* C15 ScIr2 (space group Fd-3m), on the lattice of UIr2: PBEsol+D3(BJ) density of states N(E) averaged over approximately EF ± 0.2 eV 0.732 states/eV per atom, GH 105.1 GPa, Hill Young's modulus EH 270.4 GPa, elastic constant C11 312.9 GPa, elastic constant C12 158.8 GPa, elastic constant C44 129.5 GPa
* trigonal AlMoN2 (space group P-3m1, trigonal): SCAN density of states N(E) averaged over approximately EF ± 0.2 eV 0.277 states/eV per atom, ⟨vF⟩ 6.405 10⁵ m/s
* hexagonal WTiS4 (space group P-6m2, hexagonal): r²SCAN+D3(BJ) density of states N(E) averaged over approximately EF ± 0.2 eV 0.282 states/eV per atom, GH 32.93 GPa, Hill Young's modulus EH 82.64 GPa, elastic constant C11 205.6 GPa, elastic constant C12 62.89 GPa, elastic constant C13 9.53 GPa
* rhombohedral WCo3Si4 (space group R3, rhombohedral): MS-PBEl density of states N(E) averaged over approximately EF ± 0.2 eV 0.721 states/eV per atom
* hexagonal RuCo3 (space group P-6m2, hexagonal): r2SCAN meta-GGA density of states N(E) averaged over approximately EF ± 0.2 eV 0.958 states/eV per atom, ⟨vF⟩ 3.299 10⁵ m/s, spin polarisation near the Fermi level -29.10 %, maximum local spin moment 1.931 μ_B
* trigonal Hf3SSeTe4 (space group P3m1, trigonal), +0.8% equibiaxial strain in (0001): HSE06+D3(BJ) density of states N(E) averaged over approximately EF ± 0.2 eV 0.075 states/eV per atom
* tetragonal Ru2NiAl3 (space group P4/mmm, tetragonal), +1.6% strain applied along the [001] axis: HSE06 hybrid DFT density of states N(E) averaged over approximately EF ± 0.2 eV 0.271 states/eV per atom
* tetragonal Hf6Ga2B (space group P4/mmm, tetragonal): r2SCAN meta-GGA density of states N(E) averaged over approximately EF ± 0.2 eV 0.629 states/eV per atom
* cubic Nb3Ru (space group Pm-3n, cubic), +1% [111] uniaxial strain, lateral dimensions fixed: r²SCAN+rVV10 density of states N(E) averaged over approximately EF ± 0.2 eV 0.667 states/eV per atom, E(ε) − E(0) 1.564 meV/atom, tension-positive uniaxial stress 2.955 GPa
* tetragonal LaOs2Ga2C (space group P4/mmm, tetragonal): DFT (PBEsol) density of states N(E) averaged over approximately EF ± 0.2 eV 0.522 states/eV per atom
* monoclinic Zr4FeNiSb2 (space group Pm, monoclinic): rVV10 density of states N(E) averaged over approximately EF ± 0.2 eV 0.832 states/eV per atom
* VTe2 (space group P-3m1): HSE06 hybrid DFT density of states N(E) averaged over approximately EF ± 0.2 eV 0.380 states/eV per atom, spin polarisation near the Fermi level 37.99 %, maximum local spin moment 1.898 μ_B
* FeV2TeO5 (space group Cm): r²SCAN+rVV10 density of states N(E) averaged over approximately EF ± 0.2 eV 0.595 states/eV per atom, spin polarisation near the Fermi level 20.44 %, maximum local spin moment 3.210 μ_B
* orthorhombic CrOs3 (space group Pmmn, orthorhombic): DFT (PBEsol) density of states N(E) averaged over approximately EF ± 0.2 eV 0.790 states/eV per atom
* CuAl2-type AgIn2, +1.5% [110] uniaxial strain, lateral dimensions fixed: HSE06 hybrid DFT density of states N(E) averaged over approximately EF ± 0.2 eV 0.329 states/eV per atom, E(ε) − E(0) 0.838 meV/atom, tension-positive uniaxial stress 0.789 GPa
* orthorhombic Cd2LaPt (space group Cmcm, orthorhombic): BEEF-vdW density of states N(E) averaged over approximately EF ± 0.2 eV 0.462 states/eV per atom
* rhombohedral Sc2TeS (space group R3m, rhombohedral): mTASK (remark: doubtful: the k-mesh, or the interpolation on it, may be too coarse) density of states N(E) averaged over approximately EF ± 0.2 eV 0.197 states/eV per atom, ⟨vF⟩ 2.922 10⁵ m/s
* Al4N3P (space group Amm2): vdW-DF2 density of states N(E) averaged over approximately EF ± 0.2 eV 0.021 states/eV per atom, GH 87.58 GPa, Hill Young's modulus EH 215.2 GPa, Voigt-Reuss-Hill Poisson ratio ν_VRH 0.229, empirically predicted hardness HV 13.22 GPa, longitudinal sound velocity vl (polycrystalline) 9.400 km/s
* Mg4La2PtCd (space group Amm2): r²SCAN+SOC density of states N(E) averaged over approximately EF ± 0.2 eV 0.586 states/eV per atom
* A15 Ta3Au: OFR2 density of states N(E) averaged over approximately EF ± 0.2 eV 1.409 states/eV per atom
* Ti5Mg2 (space group C2/m), +2.25% uniaxial strain along [010]: optB88-vdW density of states N(E) averaged over approximately EF ± 0.2 eV 1.379 states/eV per atom
* hexagonal LuV2 (space group P6/mmm, hexagonal): r2SCAN meta-GGA density of states N(E) averaged over approximately EF ± 0.2 eV 0.900 states/eV per atom, ⟨vF⟩ 2.942 10⁵ m/s, GH 48.27 GPa, Hill Young's modulus EH 126.7 GPa, elastic constant C11 193.5 GPa, elastic constant C12 93.22 GPa
* orthorhombic Ag7Cd (space group Fmmm, orthorhombic), constrained to the Ag7In lattice: DFT-LDA density of states N(E) averaged over approximately EF ± 0.2 eV 0.269 states/eV per atom
* tetragonal Cr8Ru (space group I4/mmm, tetragonal), -1.5% equibiaxial strain in (001): DFT (PBEsol) density of states N(E) averaged over approximately EF ± 0.2 eV 0.983 states/eV per atom, E(ε) − E(0) 9.591 meV/atom, average in-plane stress (tensile positive) -9.008 GPa